Calculations on BeMn3Se4 (space group Cm) with HSE06 yield an electron band mass of 0.28 mₑ. Calculations on NaAgPtF6 (space group P312) with r2SCAN (remark: doubtful) yield an electron band mass of 3.71 mₑ. Calculations on CaAg2SiSeS3 (space group P1) with r2SCAN yield an electron band mass of 0.27 mₑ. Calculations on RbMg4P2Bi (space group R-3m) with r2SCAN yield an electron band mass of 0.15 mₑ. With PBEsol, we obtain for SrZn2TeO6 (space group R-3) an electron band mass of 0.38 mₑ. With r2SCAN, we obtain for HgZn4S4Te (space group R3m) an electron band mass of 0.14 mₑ. With PBEsol, we obtain for KLiS (space group P-6m2) an electron band mass of 0.34 mₑ. Calculations on HfZrSn2S8 (space group C2/m) with r2SCAN yield an electron band mass of 0.25 mₑ. With PBEsol, we obtain for LaHgPO (space group P4/nmm) (remark: doubtful: the gap is so narrow that the bands may be inverted) an electron band mass of 0.24 mₑ. With HSE06, we obtain for ordered Cs0.5Na0.5LiTe (space group P4mm) an electron band mass of 0.28 mₑ. With r2SCAN, we obtain for Ga3Al4N7 (space group R3m) an electron band mass of 0.26 mₑ. With TASK, we obtain for Ba2B2S5 (space group P1) (remark: doubtful) an electron band mass of 2.44 mₑ. Calculations on Ba2TlNbO6 (space group I4/m) with HSE06 yield an electron band mass of 0.34 mₑ. Calculations on Y3TaS7 (space group Cmcm) with PBEsol (remark: doubtful) yield an electron band mass of 0.31 mₑ. With TASK, we obtain for ordered Zn0.2Cd0.8S0.4Se0.6 (space group Imm2) an electron band mass of 0.18 mₑ. With rev-vdW-DF2, we obtain for NaZnSeH (space group R-3m) an electron band mass of 0.17 mₑ. Calculations on NaLaScNbO6 (space group R3) with optB88-vdW yield an electron band mass of 2.57 mₑ. With SCAN+rVV10, we obtain for ordered RbLiZn0.5Cd0.5Se2 (space group C222) an electron band mass of 0.21 mₑ. With vdW-DF-C09, we obtain for Na2TlBiIBr5 (space group P1) (remark: doubtful) an electron band mass of 0.90 mₑ. With LDA, we obtain for KRbCdFCl3 (space group Imm2) an electron band mass of 0.45 mₑ. With r2SCAN, we obtain for Li3Nb2VCo3Al3 (space group Imm2) (remark: doubtful) an electron band mass of 0.41 mₑ. With TASK, we obtain for Al3P2Bi (space group P-4m2) an electron band mass of 0.41 mₑ. Calculations on Cs2Rb3KAt6 (space group Cm) with optB88-vdW yield an electron band mass of 0.28 mₑ. With SCAN, we obtain for LiAgAl2Se4 (space group I-42m) an electron band mass of 0.22 mₑ.